Simulation summary

With an independent-particle absorption spectrum (r2SCAN, shifted to HSE06+D3's gap), we obtain for Bi2GeS4 in No. 166 a computed absorption onset relative to the band gap of 0.50 eV.

With an independent-particle absorption spectrum (r2SCAN, shifted to HSE06's gap), we obtain for MgHgO2 in No. 166 a computed absorption onset relative to the band gap of 0.72 eV, a Δn(589 nm) of 0.409 and a refractive index n (λ = 589 nm) of 2.32.

Calculations on LiCa3Mg5P5S in No. 156 with an independent-particle absorption spectrum (r2SCAN, shifted to G0W0's gap) yield a computed absorption onset relative to the band gap of 0.91 eV, a Δn(589 nm) of 0.036 and a refractive index n (λ = 589 nm) of 2.57.

With an independent-particle absorption spectrum (r2SCAN+rVV10, shifted to HSE06's gap), we obtain for K2Cu2SeS in No. 187 a computed absorption onset relative to the band gap of 0.02 eV, a Δn(589 nm) of 0.596 and a refractive index n (λ = 589 nm) of 2.51.

Calculations on Mg3Al4C4S in P63/mmc (gap: HSE06, wavelength: 633, thickness: 500) with an independent-particle absorption spectrum (r2SCAN, shifted to HSE06's gap) yield a computed absorption onset relative to the band gap of 1.36 eV, a refractive index n (λ = 633 nm) of 2.66 and a Δn(633 nm) of 0.162.

Calculations on CuFeO(PO4) in No. 62 (gap: own, wavelength: 589, thickness: 30) with r2SCAN+U yield a computed absorption onset relative to the band gap of 0.37 eV, a computed Kane energy parameter of the lowest vertical band-to-band transition of 0.00 eV, a refractive index n (λ = 589 nm) of 2.49 and a Δn(589 nm) of 0.250.

With r2SCAN+U, we obtain for MgBeTi2V2O8 in No. 20 (gap: own, wavelength: 589, thickness: 30) a computed absorption onset relative to the band gap of 0.04 eV, a computed Kane energy parameter of the lowest vertical band-to-band transition of 0.02 eV, a refractive index n (λ = 589 nm) of 2.69 and a Δn(589 nm) of 0.477.

Calculations on Cd11Ge2Te11 in Pmm2 with an independent-particle absorption spectrum (r2SCAN+rVV10, shifted to HSE06's gap) yield a computed absorption onset relative to the band gap of 0.15 eV, a Δn(589 nm) of 0.273 and a refractive index n (λ = 589 nm) of 3.22.

With an independent-particle absorption spectrum (r2SCAN, shifted to HSE06's gap), we obtain for LuNbO3 in Pnma a computed absorption onset relative to the band gap of 0.16 eV, a Δn(589 nm) of 0.463 and a refractive index n (λ = 589 nm) of 3.24.

With an independent-particle absorption spectrum (r2SCAN, shifted to HSE06's gap), we obtain for SrLaZrTaO4N2 in No. 4 (gap: HSE06, wavelength: 775, thickness: 500) a computed absorption onset relative to the band gap of 0.30 eV, a refractive index n (λ = 775 nm) of 2.40 and a Δn(775 nm) of 0.060.

Calculations on Y3Zr9Pt9Au3Sb16 in No. 146 with an independent-particle absorption spectrum (r2SCAN, shifted to HSE06's gap) yield a computed absorption onset relative to the band gap of 0.26 eV, a Δn(589 nm) of 0.437 and a refractive index n (λ = 589 nm) of 5.23.

With DFT (r2SCAN), we obtain for BaSrZr2SeS5 in No. 26 (gap: own, wavelength: 1550, thickness: 500) a computed absorption onset relative to the band gap of 0.12 eV, a computed Kane energy parameter of the lowest vertical band-to-band transition of 0.00 eV, a refractive index n (λ = 1550 nm) of 2.84 and a Δn(1550 nm) of 0.104.

With an independent-particle absorption spectrum (r2SCAN+rVV10, shifted to HSE06's gap), we obtain for Ga2SnSe3 in No. 156 a computed absorption onset relative to the band gap of 0.37 eV, a Δn(589 nm) of 0.110 and a refractive index n (λ = 589 nm) of 3.06.

Calculations on InTe in No. 160 with an independent-particle absorption spectrum (r2SCAN+rVV10, shifted to HSE06's gap) yield a computed absorption onset relative to the band gap of 0.25 eV, a Δn(589 nm) of 0.078 and a refractive index n (λ = 589 nm) of 3.48.

With an independent-particle absorption spectrum (r2SCAN+rVV10, shifted to HSE06's gap), we obtain for Ga2SnS3 in No. 156 a computed absorption onset relative to the band gap of 0.76 eV, a Δn(589 nm) of 0.164 and a refractive index n (λ = 589 nm) of 2.79.

Calculations on LaBiTc2O10 in No. 1 with an independent-particle absorption spectrum (r2SCAN, shifted to HSE06's gap) yield a computed absorption onset relative to the band gap of 0.02 eV, a Δn(589 nm) of 0.051 and a refractive index n (λ = 589 nm) of 2.31.

Calculations on NaMgGeTe3 in No. 162 (gap: HSE06, wavelength: 248, thickness: 500) with an independent-particle absorption spectrum (r2SCAN, shifted to HSE06's gap) yield a computed absorption onset relative to the band gap of 0.31 eV, a refractive index n (λ = 248 nm) of 2.84 and a Δn(248 nm) of 0.467.

In experiments on MnO2 (P42/mnm), the refractive index is 2.4 (pyrolusite, at 589 nm). Calculations on beta-MnO2 in No. 136 (gap: HSE06, wavelength: 589, thickness: 500) with an independent-particle absorption spectrum (r2SCAN+U, shifted to HSE06's gap) yield a computed absorption onset relative to the band gap of 0.55 eV, a refractive index n (λ = 589 nm) of 3.19 and a Δn(589 nm) of 0.020.

With an independent-particle absorption spectrum (r2SCAN, shifted to HSE06's gap), we obtain for In4SeS3 in No. 9 (gap: HSE06, wavelength: 633, thickness: 500) a computed absorption onset relative to the band gap of 0.12 eV, a refractive index n (λ = 633 nm) of 3.19 and a Δn(633 nm) of 0.633.

Calculations on AlSbO4 in P-421m (gap: G0W0, wavelength: 589, thickness: 500) with an independent-particle absorption spectrum (r2SCAN, shifted to G0W0's gap) yield a computed absorption onset relative to the band gap of 2.16 eV, a refractive index n (λ = 589 nm) of 1.86 and a Δn(589 nm) of 0.077.

With an independent-particle absorption spectrum (r2SCAN, shifted to HSE06's gap), we obtain for MoB2O6 in No. 5 (gap: HSE06, wavelength: 589, thickness: 500) a computed absorption onset relative to the band gap of 0.09 eV, a refractive index n (λ = 589 nm) of 1.71 and a Δn(589 nm) of 0.042.

With an independent-particle absorption spectrum (r2SCAN, shifted to HSE06's gap), we obtain for LiMg2Be8AlN8 in C2/m (gap: HSE06, wavelength: 589, thickness: 500) a computed absorption onset relative to the band gap of 1.43 eV, a refractive index n (λ = 589 nm) of 2.08 and a Δn(589 nm) of 0.088.

Calculations on Zn9Ga4Te11 in No. 25 with an independent-particle absorption spectrum (r2SCAN+rVV10, shifted to HSE06's gap) yield a computed absorption onset relative to the band gap of 0.35 eV, a Δn(589 nm) of 0.214 and a refractive index n (λ = 589 nm) of 3.44.

Calculations on YSiS3 in No. 148 with an independent-particle absorption spectrum (r2SCAN, shifted to HSE06's gap) yield a computed absorption onset relative to the band gap of 0.07 eV, a Δn(589 nm) of 0.323 and a refractive index n (λ = 589 nm) of 2.48.

Calculations on LiAgMgGeTe4 in No. 82 (gap: HSE06, wavelength: 248, thickness: 500) with an independent-particle absorption spectrum (r2SCAN, shifted to HSE06's gap) yield a computed absorption onset relative to the band gap of 0.21 eV, a refractive index n (λ = 248 nm) of 2.72 and a Δn(248 nm) of 0.548.

Calculations on InSnAsSe in P3m1 with an independent-particle absorption spectrum (r2SCAN+rVV10, shifted to HSE06's gap) yield a computed absorption onset relative to the band gap of 0.16 eV, a Δn(589 nm) of 0.715 and a refractive index n (λ = 589 nm) of 3.76.

With an independent-particle absorption spectrum (r2SCAN+rVV10, shifted to HSE06's gap), we obtain for RuI3 in Pmmn a computed absorption onset relative to the band gap of 0.05 eV, a Δn(589 nm) of 1.289 and a refractive index n (λ = 589 nm) of 3.65.

With an independent-particle absorption spectrum (r2SCAN, shifted to HSE06's gap), we obtain for AgMgHgAlO4 in No. 10 a computed absorption onset relative to the band gap of 0.29 eV, a Δn(589 nm) of 0.092 and a refractive index n (λ = 589 nm) of 2.54.

Calculations on BeSi3H6 in No. 2 with an independent-particle absorption spectrum (r2SCAN, shifted to HSE06's gap) yield a computed absorption onset relative to the band gap of 0.48 eV, a Δn(589 nm) of 0.547 and a refractive index n (λ = 589 nm) of 2.04.

With an independent-particle absorption spectrum (r2SCAN, shifted to HSE06's gap), we obtain for Li5Cu3Hf2Ti2O12 in C2 (gap: HSE06, wavelength: 589, thickness: 500) a computed absorption onset relative to the band gap of 0.14 eV, a refractive index n (λ = 589 nm) of 2.25 and a Δn(589 nm) of 0.147.

With an independent-particle absorption spectrum (r2SCAN, shifted to HSE06's gap), we obtain for Y4Si3H4Br4F10 in P-1 a computed absorption onset relative to the band gap of 0.13 eV, a Δn(589 nm) of 0.355 and a refractive index n (λ = 589 nm) of 1.87.

Measurements on SnO2 (cassiterite, P42/mnm) find a size of the birefringence of 0.0973 (at 578 nm, 289 K). Measurements on SnO2 (rutile, P42/mnm) find a refractive index of 2.006. Calculations on scrutinyite-type SnO2 with an independent-particle absorption spectrum (r2SCAN, shifted to G0W0's gap) yield a computed absorption onset relative to the band gap of 0.13 eV, a Δn(589 nm) of 0.034 and a refractive index n (λ = 589 nm) of 1.96.